Computed values

1. monoclinic HfO$_{2}$($\bar{1}$11), starting from the bare surface, with 2 Cl put in place of O at 3.1 per nm², recoil ejection of Hf from the surface, θ = 0° kick along the outward normal to Hf, anchored by 5 Hf-O and 1 Hf-Cl bonds, 2.63 Å below the highest atom, 1.31 nm² cell, 0 K: DFT-r2SCAN mean length of its Hf-O bonds to the surface before the kick 2.06 Å, r(Hf–Cl) of the bond to the substrate prior to the kick 2.71 Å, QTAIM charge of the kicked Hf atom prior to the kick 2.56 e, pre-recoil average Bader net charge of the chlorine atoms bonded to it -0.70 e, pre-recoil average Bader net charge of the oxygen atoms bonded to it -1.29 e
2. diffusive transport of molybdenum along the Σ3[1$\bar{1}$0](112) symmetric tilt GB in rhodium (fcc): DFT-r2SCAN (remark: this method missed its lab check) Mo_Rh–V_Rh pair migration barrier along [1$\bar{1}$0] 1.24 eV, Mo_Rh–V_Rh pair migration barrier along [11$\bar{1}$] 1.36 eV, energy barrier for Mo interstitial or interstitialcy migration along [1$\bar{1}$0] 0.80 eV, energy barrier for Mo interstitial or interstitialcy migration along [11$\bar{1}$] 0.85 eV
3. reaction Ni(iPr-amd)2* → Ni(iPr-amd)* + iPr-amd* on Al/Ni-terminated NiAl(110) precovered with 12.2 Al per nm², 1.64 nm² cell, iPr-amd: N,N'-diisopropylacetamidinate: harmonic transition-state theory on rev-vdW-DF2 (remark: this method missed its lab check on clean surfaces' barriers; the saddle has no imaginary mode on a rigid slab; the surface itself rearranges; may be too fast, as any rise to the separated fragments isn't counted) log10 of the reactive uptake coefficient per gas-surface collision at T = 300 °C 0.0
4. BN (boron nitride) [F$\bar{4}$3m], substitutional iron on the boron site (FeB), net magnetization 4 μB (q = +1), 5 μB (q = 0), metastable geometry for q = +1: DFT-HSE06 (remark: a lower electronic state was found; such barriers missed their lab check, and real ones can be far lower) Marcus hole-capture barrier, q = 0 0.00 eV
5. CH$_{2}$ adsorbed on the Al(CH$_{3}$)-precovered (5.9 nm⁻²), Al/Rh-terminated RhAl(110) surface, 1.01 nm² of surface per periodic cell: rev-vdW-DF2 Bader charge on the adsorbate (net) -0.69 e, work function change upon adsorption, ΔΦ -0.10 eV, upper end of the adsorbate's harmonic vibrational spectrum 3031 cm⁻¹
6. clean anatase (101) face of TiO$_{2}$, reaction SiCl4 → SiCl3* + Cl* (dissociative adsorption), calculated in a cell of 1.16 square nanometers: r2SCAN+rVV10 (remark: so low a frequency is only rough) lower bound on the magnitude of the unstable-mode frequency at the transition state 100 cm⁻¹
7. oxidative addition reaction Ir(acac)(g) + SiH$_{2}$Cl$_{2}$(g) → Ir(SiH$_{2}$Cl)(acac)Cl(g), acac: acetylacetonate: ωB97X-D3(BJ) (remark: a species has a lower, rearranged form; an atom bridges the metal and another atom in the product) q$_{Hirshfeld}$(Ir) in the product 0.13 e
8. cubic Y2O3 [Ia-3], Zn on Y's site, on the Y site with 6 O neighbours at a mean 2.28 Å, net spin 1 μB at charge 0 and 0 μB at charge -1: DD-r2SCAN (remark: the same atoms are lower as another defect) mass-weighted lattice relaxation ΔQ between the 0 and -1 charge states 2.83 amu^½ Å, largest atomic displacement between the 0 and -1 charge states 0.16 Å
9. α-gallium oxide [R$\bar{3}$c], nickel interstitial ($\mathrm{Ni_{i}}$), 1 × 10^20 defects per cm^3, each with charge +2 and 2 unpaired electrons, no phonon scattering by free carriers: HSE06 (partly with r2SCAN force constants) + T-matrix and Boltzmann transport (remark: the same calculation in r2SCAN missed its lab check on dopants that give free carriers; the defect's scattering is probably a little low; leaves out scattering by the defect's spin or reorientation) ⟨τ$_{ph}$-def⁻¹⟩ at 1.5 THz (IFC perturbation only) 5.0 ns⁻¹, ⟨τ$_{ph}$-def⁻¹⟩ at 2 THz (IFC perturbation only) 18 ns⁻¹, ⟨τ$_{ph}$-def⁻¹⟩ at 3 THz (IFC perturbation only) 130 ns⁻¹, ⟨τ$_{ph}$-def⁻¹⟩ at 4 THz (IFC perturbation only) 150 ns⁻¹, ⟨τ$_{ph}$-def⁻¹⟩ at 6 THz (IFC perturbation only) 110 ns⁻¹, ⟨τ$_{ph}$-def⁻¹⟩ at 8 THz (IFC perturbation only) 190 ns⁻¹
10. InGaZnO4 [P2/m, no. 10], Tc-on-Ga substitution, Ga and Zn ordered in rows, charge +1, spin 3/2, about Cs symmetry, nucleus: In with 6 O at 2.15 to 2.32 Å, 3.72 Å from the atom with the most spin: DFT-HSE06 indium-115 quadrupole coupling constant eQV_zz/h 234 MHz, EFG asymmetry parameter η 0.51, spin-up minus spin-down electron count in the atom's Voronoi cell 0.004 electrons, s-orbital spin population in the atom's PAW sphere 0.001 electrons, N$_{p}$↑ − N$_{p}$↓ in the atom's PAW sphere 0.002 electrons, d-orbital spin population in the atom's PAW sphere 0.001 electrons
11. AlN(0001) slab at 75 % F coverage, counted per top-layer Al, etch step *AlF2 + *N + HF(g) + HF(g) → *AlF2-F + *N-H + HF(g), where F is shared with Al (HF splitting its H-F bond over AlF2 and N, with a second HF as the proton's relay), computational cell spanning 1.00 nm² in the surface plane: rev-vdW-DF2//r2SCAN+rVV10 (remark: not checked against measurements; other bonds change too; the polar slab has an unscreened field) ΔE (separated reactants → separated products) -1.23 eV
12. Ge(111) with one H on each top Ge atom, etch step (*Ge)2GeCl2 + Cl(g) → (*Ge)GeCl3 + *Ge• (Cl• breaking the Ge-Ge back bond; once the site has reacted with 1 HCl), simulation cell with a 1.25 nm² cross-section parallel to the surface: rev-vdW-DF2//r2SCAN+rVV10 (remark: not checked against measurements; its electronic state is in doubt; without the halogen atom's spin-orbit coupling) energy change from the separated reactants to the product -2.02 eV
13. gaseous WO(NH2), name: amidooxotungsten: G0W0@ωB97X-D3(BJ)//ωB97X-D3(BJ) (remark: not checked against measurements) vertical ionization energy from occupied level 7 (counted from the HOMO, degenerate levels as one) 12.0 eV, vertical ionization energy from occupied level 8 (counted from the HOMO, degenerate levels as one) 12.4 eV, vertical ionization energy from occupied level 9 (counted from the HOMO, degenerate levels as one) 12.5 eV, vertical ionization energy from occupied level 10 (counted from the HOMO, degenerate levels as one) 14.8 eV, vertical ionization energy from occupied level 11 (counted from the HOMO, degenerate levels as one) 17.1 eV, vertical ionization energy from occupied level 12 (counted from the HOMO, degenerate levels as one) 26.6 eV
14. a-InGaZnO (In:Ga:Zn = 1:4:1), Zn atom (bonded to 5 O; 2.80 Å from the defect) at interstitial H (charge -1; as H on metal; nearest metals Ga at 1.6 Å, Ga at 1.8 Å, Zn at 2.8 Å, Ga at 3.1 Å and In at 3.2 Å): DFT-r2SCAN (remark: not checked against measurements; a learned potential made the glass; usually not the lowest form at this charge; without the cell's charged background, about 0.2 eV higher per unit of positive charge; with the core hole its sign may differ) initial-state Zn 1s core-level binding energy shift relative to the Zn average in the defect-free film -0.50 eV, initial-state Zn 1s core-level binding energy shift relative to the same atom in the defect-free structure -0.29 eV
15. gas-phase reaction SiH$_{2}$Cl$_{2}$ + PH$_{3}$ → PH$_{2}$SiHCl$_{2}$ + H$_{2}$: transition-state theory with Eckart tunneling on r2SCAN-D4//ωB97X-D3(BJ) (remark: the same calculation in ωB97M-V missed its lab check on rates) log₁₀[k$_{∞}$(100 °C)/(cm³ molec⁻¹ s⁻¹)] -40.7, log₁₀[k$_{∞}$(200 °C)/(cm³ molec⁻¹ s⁻¹)] -35.2, log₁₀[k$_{∞}$(300 °C)/(cm³ molec⁻¹ s⁻¹)] -31.4, log₁₀[k$_{∞}$(400 °C)/(cm³ molec⁻¹ s⁻¹)] -28.7
16. HfZrO4 [Pc], Rh on Hf's site, net spin 0 μB at charge -3 and 1 μB at charge -4, in a metastable form at charge -3: DFT-r2SCAN (remark: it has rearranged away from the named sites; one charge is never the lowest (negative U); the host also self-traps holes; such values missed their lab check) emission FWHM at 0 K for hole capture in charge state -4 0.46 eV
17. elementary step CH$_{3}$CHNCH$_{3}$* → CH$_{3}$CNCH$_{3}$* + H* at the Co/Si-terminated (110) surface of CoSi$_{2}$: RPBE//rev-vdW-DF2 (remark: not checked against measurements) ΔE$_{rxn}$ (species adsorbed separately) -0.12 eV
18. H$_{2}$O$_{2}$(ads) → OOH(ads) + H(ads) on Ir(111) at a PF$_{3}$ precoverage of 2.9 nm⁻², 1.03 nm² of surface per periodic cell: harmonic transition-state theory on r2SCAN+rVV10//rev-vdW-DF2 (remark: the same calculation in rev-vdW-DF2 missed its lab check on clean surfaces' barriers; any barrier to entering the layer is left out; may be too fast, as any rise to the separated fragments isn't counted; a reactant or product has no intact minimum; further bonds break past the saddle) log10 γ (reaction probability per gas-phase collision with the surface, no blocking by the layer, 300 °C) -0.6
19. reaction of adsorbed MoI$_{4}$ with adsorbed H to give adsorbed MoI$_{3}$ and adsorbed HI on Mo(110) pre-covered with 10.7 H atoms per nm², 1.12 nm² of surface per periodic cell: harmonic transition-state theory on RPBE//rev-vdW-DF2 (remark: it may split as it lands; the barrier may be too high, as the path starts above the reactants' lowest state; close to its periodic image, so may depend on the cell's size; only an estimate, as no saddle converged; may be too fast, as any rise to the separated fragments isn't counted) log10 of the forward rate constant in site⁻¹ s⁻¹ at 200 °C and unit coverages -11.2, log10 of the forward rate constant in site⁻¹ s⁻¹ at 300 °C and unit coverages -6.9, log10 of the forward rate constant in site⁻¹ s⁻¹ at 400 °C and unit coverages -3.9
20. gaseous CrCp(CO)2(NO)⁻, doublet, anion of: dicarbonyl(cyclopentadienyl)(nitrosyl)chromium: ωB97X-D3(BJ) smallest chromium–carbon internuclear separation (central atom to ligand) 1.810 Å, maximum centre-to-ligand Cr–C distance 2.267 Å, Cr–N interatomic distance 1.806 Å, θ_C-Cr-C 84 °, angle between the Cr–C bond and the Cr–Cp centroid vector 125 °, θ(C–Cr–N) 95 °
21. CH$_{3}$CHCHN(CH$_{3}$)CH$_{3}$ adsorbed on Al/Cu-terminated θ-CuAl$_{2}$(101): r2SCAN+rVV10//rev-vdW-DF2 (remark: the same calculation in rev-vdW-DF2 missed its lab check on binding energies) G$_{ads}$ (harmonic), 10 Pa, 200 °C 0.24 eV, G$_{ads}$ (harmonic), 10 Pa, 300 °C 0.51 eV, G$_{ads}$ (harmonic), 10 Pa, 400 °C 0.78 eV
22. α-cristobalite SiO2(101) with 4.9 single silanols per nm², reaction O-H* + BCl3 + NMe3 → O-BCl2* + NMe3·HCl (first ligand exchange), 1.63 nm² cell: rev-vdW-DF2//r2SCAN+rVV10 (remark: not checked against measurements) E$_{coads}$ of both molecules prior to reaction, negative for binding -2.00 eV, E(separated products) − E(separated reactants) at the best site found -1.35 eV
23. a-Ga-Zn-O (cation ratio Ga:Zn = 1:1), Ga atom (bonded to 4 O at 1.79 to 1.93 Å), undefected host, quenched structure no. 3: r2SCAN with semicore states (remark: such values missed their lab check; a learned potential made the glass) ⁷¹Ga quadrupolar coupling constant C_Q 27.2 MHz
24. monoclinic ZrO2 [P21/c], N on O's site next to N on O's site, charge -1, spin 1/2, on the O site with 4 Zr at a mean 2.21 Å and the O site with 4 Zr at a mean 2.21 Å, about Ci symmetry, nucleus: O with 4 Zr at 2.15 to 2.30 Å, 2.79 Å from the atom with the most spin, mean of 2 alike: DFT-HSE06 (remark: this charge is never the stable one) smallest-magnitude principal value of the ¹⁷O hyperfine tensor -1.00 MHz, intermediate-magnitude principal value of the ¹⁷O hyperfine tensor -1.04 MHz, ¹⁷O principal hyperfine coupling constant (largest in magnitude) -8.16 MHz, core-polarization contribution to the ¹⁷O isotropic hyperfine coupling constant 1.76 MHz
25. outward S diffusion at the (100) surface of ferromagnetic Ni, 1.8 S·nm⁻², most stable 2.15–4.3 Å subsurface site → most stable surface site: r2SCAN+rVV10 + harmonic transition-state theory on rescaled rev-vdW-DF2 geometries and vibrations (remark: not checked against measurements; a host atom moved far off its site; rough, as the saddle is mainly a motion of other atoms; the saddle leads to a state with a displaced host atom; almost no barrier, so only a formal rate) log₁₀(k/s⁻¹) at 200 °C 13.0, log₁₀(k/s⁻¹) at 300 °C 13.0, log₁₀(k/s⁻¹) at 400 °C 13.0
26. gaseous C2F5CH=CH2, name: 3,3,4,4,4-pentafluoro-1-butene: G0W0@ωB97X-D3(BJ)//ωB97X-D3(BJ) vertical ionization energy from occupied level 7 (counted from the HOMO, degenerate levels as one) 16.4 eV, vertical ionization energy from occupied level 8 (counted from the HOMO, degenerate levels as one) 16.7 eV, vertical ionization energy from occupied level 9 (counted from the HOMO, degenerate levels as one) 17.3 eV, vertical ionization energy from occupied level 10 (counted from the HOMO, degenerate levels as one) 18.5 eV, vertical ionization energy from occupied level 11 (counted from the HOMO, degenerate levels as one) 19.5 eV
27. (01$\bar{1}$2)-oriented InF$_{3}$ surface, ligand transfer F* + AlCl(CH3)2 → Cl* + AlF(CH3)2, which hands Cl to a top In atom (originally bonded to 6 F; already with 1 Cl in place of as many F), simulation cell with a 1.17 nm² cross-section parallel to the surface: transition-state theory on ωB97M-V//r2SCAN+rVV10 (remark: r2SCAN+rVV10 missed its lab check on barriers; a barrierless path may exist; a higher saddle may lie on the way; a lower path may exist; other bonds change too; the barrier may be largely the molecule's release from another site; the products lie above the transition state) lg(k/s⁻¹) at 150 °C, reactant already adsorbed -1.5, lg(k/s⁻¹) at 250 °C, reactant already adsorbed 1.1, lg(k/s⁻¹) at 350 °C, reactant already adsorbed 2.9
28. ordered In$_{0.5}$Al$_{0.5}$P [P$\bar{4}$m2], substitutional carbon on the indium site (CIn): r2SCAN with HSE06 band edges (remark: such peaks were too low in GaN; this method missed its lab check on levels) emission peak energy for radiative hole capture in charge state 0 0.56 eV
29. HfSiO$_{4}$ (hafnium silicate) [I4$_{1}$/amd], substitutional lanthanum on the hafnium site complexed with substitutional phosphorus on the silicon site (LaHf–PSi), charge -1, spin 1/2, about C1 symmetry, nucleus: O with 1 P at 1.61 Å and 2 Hf at 2.18 to 2.30 Å, 1.61 Å from the atom with the most spin: r2SCAN on HSE06 geometries (remark: this charge is never the stable one) ¹⁷O nuclear quadrupole coupling e²Qq/h -5.63 MHz, spin-up minus spin-down electron count in the atom's Voronoi cell 0.042 electrons
30. GaAs [F-43m], interstitial Zn at the Ga core of the Lomer edge dislocation, Burgers vector 1/2⟨110⟩, line along ⟨110⟩, glide plane (001), core structure: 5/7 ring, one defect per 16.0 Å of line: DFT-r2SCAN (remark: this method missed its lab check in Si; may be much too strong, as the cell's other dislocations add to the shear; includes the potential of a charged line, which depends on the cell; the crystal between the cell's cores is strongly sheared) binding energy to the dislocation in charge state +1 (positive = attractive) 1.58 eV
31. AlH$_{2}$Cl adsorbed on η2-CuAl(001) terminated by Al and Cu (axes b < c < a): RPBE//rev-vdW-DF2 (remark: the same calculation in rev-vdW-DF2 missed its lab check) adsorption energy, with more negative values meaning stronger binding -1.63 eV, formation energy referenced to solid Al and gas-phase HCl and H$_{2}$ -1.83 eV
32. polar orthorhombic (Pca21) ZrO$_{2}$ with Y on 6.25% of the cation sites and Mo on 3.12% of the cation sites, fully relaxed Zr$_{29}$Y$_{2}$MoO$_{64}$ supercell, one special quasi-random structure: r2SCAN+rVV10 (remark: not checked against measurements) polycrystalline bulk modulus in the Hill approximation 195 GPa, polycrystalline shear modulus in the Hill approximation 103 GPa